Computed values

CeYSc2O6 (Pmn21) by r²SCAN+U -> ΔE vs. competing phases 13 meV atom⁻¹